[DFT (r2SCAN)] interstitial O near the a-Al₂O₃/a-SiO₂ interface, in SiO₂ (amorphous), d = 0.7 Å from interface 2, bonded neighbours 1 Al + 1 Si and 1 Al + 1 Si in charge states +1 and -2, respectively (remark: one site in one model; shallow levels aren't counted; the defect moves or rebonds away from this site; its depth differs with its charge): stable charge state at the a-Al₂O₃ VBM = 0.00 e, defect charge state with the Fermi level at the conduction band edge of amorphous Al₂O₃ = -2 e